First-principles data

Q: What does DFT (PBEsol) give for SnSi4Ge5 in Imm2 (+2% biaxial strain parallel to (001))?
A: The volume per atom is 23.0 Å^3/atom.

Q: What does DFT (PBE) give for Al3Ga3As4Sb2 in Cm?
A: The volume per atom is 25.6 Å^3/atom.